Computed values

r²SCAN+rVV10 gives Tl2Cu2AuBr6 [P-1] a sizes of spin moments (with spin-orbit coupling, Au) of 0.24 μB.
r2SCAN predicts that SrIn2GeSi [P3m1] has a bulk modulus of 50 GPa.
r2SCAN gives Y6As5P [C2/m] a plasma frequency of 1.73 eV, a rms Fermi velocity of 6.10 ×10⁵ m/s, a resistivity times mean free path of 102 ×10⁻¹⁶ Ω m², a lowest plasma frequency of 1.73 eV, a highest plasma frequency of 1.74 eV and a resistivity times mean free path along best axis of 101 ×10⁻¹⁶ Ω m².
r²SCAN+rVV10 gives C18H34N4NiO14 [P-1] a mean electron effective mass of 10.00 m_e.
r2SCAN predicts that Mo3Ru2N [P4132] has a colour CIELAB (L*) of 85, a colour CIELAB (a*) of 0.00, a colour CIELAB (b*) of 1 and a colour CIELAB (C*) of 1.
r²SCAN+rVV10 gives RaSr2Te3 [P-3m1] a calculated least direct gap with spin-orbit coupling of 2.32 eV.
r2SCAN predicts that Ba2AgZn2 [Amm2] has a unscreened plasma energy of free electrons of 3.88 eV, a least unscreened plasma energy over polarisations of 3.47 eV, a lowest plasmon of 8.08 eV, a plasmonic quality −ε1/ε2 at 633 nm of 0.46, a sunlight absorbed by an opaque piece of 35 % and a daylight through a 10 nm film of 35 %.
r2SCAN gives YCuGeSe3 [Cmcm] an electrons per atom (filled shells, Se 4p) of 4.6 and a band centre from the valence band top (filled shells, Se 4p) of -2.90 eV.
r2SCAN gives Ta3NiB3 [Cmcm] a unscreened plasma energy of free electrons of 3.64 eV, a least unscreened plasma energy over polarisations of 3.29 eV, a lowest plasmon of 22.59 eV, a sunlight absorbed by an opaque piece of 46 %, a daylight through a 10 nm film of 24 % and a width of hyperbolic range of 0.00 eV.
r2SCAN gives Fe2Ni5Zn [I4/mmm] a volume of 11.1 Å³/atom.
r²SCAN+rVV10 shifted to the HSE06 gap gives Ti3Sn5S12 [Pm] a refractive index at long wavelengths of 3.33, an electronic permittivity of 11.1, a refractive index at 589 nm of 4.07, a birefringence at long wavelengths of 0.132, a birefringence at 589 nm of 0.197 and an onset of direct absorption at 1 per μm of 1.13 eV.
r2SCAN gives IrPd4Al5 [P4/mmm] a resistivity times mean free path along worst axis of 13.2 ×10⁻¹⁶ Ω m².